First-principles data

compound, case, method, remark, result
SiO2 on (001)-oriented Si, "Si dangling bond (backed by three Si, a centre of the Pb family) near the interface, 0.9 Å into the Si from interface 1, total charge 0, reaction: Si-H + H′2 → Si-H′ + HH′", r²SCAN, one path at one site in one model; the same calculation in HSE06 missed its lab check, E_a (forward) 2.64 eV; reverse reaction barrier 2.50 eV; reaction energy 0.14 eV
O vacancy in the interfacial region between Al2O3 and the As-terminated In0.5Ga0.5As(001) substrate, "5.2 Å into the amorphous Al2O3 from interface 1, the upper As-terminated (001) face of In0.5Ga0.5As against Al2O3, total charge 0, reaction: the O vacancy + H2 → 2 H on its cations", r²SCAN, one path at one site in one model; not checked against measurements, E_a (forward) 0.41 eV; reverse reaction barrier 1.86 eV; reaction energy -1.45 eV
N-Ga3 dangling bond near the polar GaN/SiO2 interfaces, "0.9 Å into the GaN from interface 2, the N face, (000-1), of GaN against SiO2, total charge 0, reaction: N-H + H′2 → N-H′ + HH′", r2SCAN+rVV10, one path at one site in one model; not checked against measurements, E_a (forward) 2.43 eV; reverse reaction barrier 2.43 eV; reaction energy 0.00 eV
a Si dangling bond (backed by three Si) near the interface of HfSiO4 on Si(001), "0.6 Å into the Si from interface 1, the upper (001) face of Si against HfSiO4, total charge 0, reaction: among the atoms of Si• + HCl, a step that breaks Cl-H and forms Si-H", r²SCAN, one path at one site in one model; a more direct path may be much lower; not checked against measurements, E_a (forward) 0.08 eV
Si dangling bond with two Si and one O back bonds near the Si(001)/HfO2 interface, "0.4 Å into the Si from interface 1, the upper (001) face of Si against HfO2, total charge 0, reaction: Si-H + HF → Si-F + H2", r2SCAN+rVV10, one path at one site in one model; not checked against measurements, E_a (forward) 0.63 eV; reverse reaction barrier 1.65 eV; reaction energy -1.02 eV